Simulation summary

Q: What does DFT (PBEsol) give for Fe1 Ir3 (space group No. 123) ((110) biaxial strain, ε = +3.6%)?
A: The calculated Eg is 0.00 eV.

Q: What does GW (G₀W₀@PBE) give for double perovskite K2LiAlH6 (at 3 GPa)?
A: The calculated Eg is 4.80 eV.